DFT results

1. Sc₂ZrGaN (space group P4/mmm): r²SCAN+SOC mean density of states in a window of roughly ±0.4 eV centred on E_F 0.491 states/eV per atom
2. Co₆Cu (space group C2/m), Au on the Co site (AuCo) (next to 10 Co and 2 Cu), site fraction 1/30: r2SCAN mean density of states in a window of roughly ±0.4 eV centred on E_F 0.764 states/eV per atom, spin polarisation in the vicinity of the Fermi level -64.64 %, total magnetic moment per cell 53.59 μB, largest atomic spin magnetic moment 1.967 μB
3. NaCl-type GaTe, Co on the Ga site (CoGa), site fraction 1/16: PBEsol mean density of states in a window of roughly ±0.4 eV centred on E_F 0.400 states/eV per atom
4. La₃Pd₄Zn₄ (space group C2/m), Ga on the Zn site (GaZn), site fraction 1/12: r2SCAN mean density of states in a window of roughly ±0.4 eV centred on E_F 0.524 states/eV per atom
5. CoAl7 (space group P2/m), Ge substituting for Al (site 2 of 5), 14.3% Ge: PBEsol mean density of states in a window of roughly ±0.4 eV centred on E_F 0.438 states/eV per atom
6. EuPt₂Si₂ (space group C2/m), As on the Si site (AsSi), site fraction 1/12: r2SCAN mean density of states in a window of roughly ±0.4 eV centred on E_F 1.110 states/eV per atom, total magnetic moment per cell 0.009 μB, largest atomic spin magnetic moment 6.752 μB
7. Mg₁₂InSn₃ (space group P4/mmm), neutral Sn-on-Mg antisite (SnMg) (site 3 of 5), 32-atom supercell: PBEsol mean density of states in a window of roughly ±0.4 eV centred on E_F 0.367 states/eV per atom
8. YHfCo4 (space group F-43m), neutral Hf-on-Y antisite, 24-atom cell: PBEsol mean density of states in a window of roughly ±0.4 eV centred on E_F 1.292 states/eV per atom, spin polarisation in the vicinity of the Fermi level -30.13 %, largest atomic spin magnetic moment 0.689 μB
9. Hf₂VMo₃Si₃ (space group Amm2): BEEF-vdW mean density of states in a window of roughly ±0.4 eV centred on E_F 0.833 states/eV per atom, E_mix (ref. HfMoSi and VMoSi, both P-62m) 25.29 meV atom⁻¹
10. Ti₃Zn₂N (space group P4₁32), neutral Ti vacancy (VTi), 24-atom supercell: r2SCAN mean density of states in a window of roughly ±0.4 eV centred on E_F 0.802 states/eV per atom
11. La₂InSi₂ (space group P4/mbm), neutral Si vacancy (VSi), 30-atom supercell: r2SCAN mean density of states in a window of roughly ±0.4 eV centred on E_F 0.451 states/eV per atom
12. CrV₂WN₄ (space group P-6m2), O on the N site (O_N) (next to 3 V and 3 W), site fraction 1/16: vdW-DF-cx mean density of states in a window of roughly ±0.4 eV centred on E_F 0.556 states/eV per atom
13. MnGaGe (space group P4/nmm): MS0 mean density of states in a window of roughly ±0.4 eV centred on E_F 0.515 states/eV per atom, spin polarisation in the vicinity of the Fermi level -7.34 %, largest atomic spin magnetic moment 3.099 μB [measured: ordered moment 1.66 μB (Cu2Sb type, for Mn, M(I) site)]
14. Mg2Ga (space group P-62c), Sn substituting for Mg (13-fold site), 8.33% Sn: MN15-L mean density of states in a window of roughly ±0.4 eV centred on E_F 0.309 states/eV per atom
15. TiAlPt10P2 (space group I4/mmm): r2SCAN mean density of states in a window of roughly ±0.4 eV centred on E_F 0.414 states/eV per atom, E_mix (ref. TiPt₅P and AlPt₅P, both P4/mmm) 1.200 meV atom⁻¹
16. Sc₃Zn₄SnSi (space group P-6): LDA mean density of states in a window of roughly ±0.4 eV centred on E_F 0.422 states/eV per atom